Simulation summary

Fe_Mo in Mo2N (#141) was studied in DFT (r2SCAN), where its Bader charge on Fe equals 0.64 e, its atomic magnetic moment of iron equals 2.97 Bohr magnetons, its relaxation volume equals -1.5 Å3 and its d_min(Fe-N) equals 2.09 Å.